Computed values

## baddeleyite-type hafnium(IV) oxide, defect pair of a Sc-for-Hf substitution and a Si-for-Hf substitution
HSE06 hybrid DFT results
remark: some electrons of Sc_Hf–Si_Hf(-3) may be the host's own; some electrons of Si_Hf(-2) may be the host's own
association energy (Fermi energy at the conduction band edge, positive means attraction): -0.16 eV